Simulation summary

[ωB97X-D3(BJ)] gaseous IrH2F⁺, doublet, cation of: fluorodihydridoiridium: distance between the central Ir atom and a coordinating H atom = 1.531 Å, Ir–F distance = 1.794 Å, θ(F–Ir–H) = 95 °, θ(H–Ir–H) = 73 °
[PBE0-D3(BJ)//ωB97M-V] the gas-phase reaction InI3 + HF → InFI2 + HI (remark: not checked against measurements; the saddle lies below the separated products; the barrier from the reactants' complex may be much higher): one-step activation enthalpy at 298 K relative to the separated reactants = 47.2 kJ/mol
[optB88-vdW//rev-vdW-DF2] the reaction Al(CH3CH(CH2)CH3)(dmap)* → Al(CH3CH(CH2)CH3)* + dmap* on Al-terminated θ-CuAl2(001), dmap: 1-dimethylamino-2-propoxide (remark: the same calculation in rev-vdW-DF2 missed its lab check; DFT didn't follow the whole path): transition-state energy relative to the adsorbed reactant = 1.03 eV
[PBEsol] monoclinic (P21/c) Hf0.5Zr0.5O2, clamped to the polar phase's (001) plane at -2% biaxial strain, in its own lowest orientation, one quasi-random Hf16Zr16O64 cell (remark: not checked against measurements): energy relative to the polar orthorhombic Pca2_1 film = -46.8 meV per formula unit
[r²SCAN+rVV10] isolated Zr adatom on an unsupported 1T-ZrSe2 monolayer (remark: such values missed their lab check): (2+/1+) CTL above the VBM = 0.23 eV, (2+/1+) CTL below the CBM = 0.62 eV, vacuum-aligned ε(+2/+1) = -5.76 eV, (1+/0) CTL above the VBM = 0.51 eV, (1+/0) CTL below the CBM = 0.33 eV, vacuum-aligned ε(+1/0) = -5.48 eV
[HSE06 on r²SCAN geometries] amorphous InGaZnO4 quenched at 270 K/ps, Zn atom (bonded to 4 O at 1.93 to 2.01 Å), quenched structure 8, no defects (remark: such values missed their lab check; a learned potential made the glass): C_Q(⁶⁷Zn) = 23.2 MHz
[r²SCAN + SOC + a Boltzmann size-effect model] Li2PdGa (F-43m), averaged over orientations, single crystal with fully diffuse surfaces (remark: not checked against measurements; its bulk resistivity comes from a calculation that missed its lab check): ρ(295 K) of a square wire, w = h = 5 nm = 24.7 μΩ-cm, ρ(295 K) of a square wire, w = h = 10 nm = 16.6 μΩ-cm, ρ(295 K) of a square wire, w = h = 20 nm = 12.5 μΩ-cm, ρ(295 K) of a square wire, w = h = 50 nm = 10.1 μΩ-cm
[transition-state theory on r²SCAN+rVV10] BPSG dielectric containing three boron and two phosphorus atoms per 14 silicon atoms (represented by Si28B6P4O75), reaction Si-O + H2O → Si-OH + H-O of one molecule with one Si-O bond, for one 1.62 Å Si–O bond chosen for its low-energy transition state, attacked Si coordinated by 4 O, leaving O by 2 Si, Si–O–Si angle 133° (remark: not checked against measurements; the glass is a bond-switching model; may be several orders of magnitude too high; no tunnelling or back reaction): log10(k/s⁻¹) at 25 °C, with the molecule already next to the bond = -7.1, common logarithm of the rate per bond in s⁻¹ at sorption equilibrium with 1 bar of gas at 25 °C = -7.1